compound, space group, case, method, remark, substitution energy [eV]
Cu2ZnSnS4, I-42m, "Pb substituting for Zn, 1 in 4", DFT-HSE06, doubtful: it includes the strain energy of another functional's geometry, 2.01
AlPd3, #140, "Ge incorporated on the Al sublattice, 1 in 8", PET-OMat-S (machine-learned potential), -, 0.78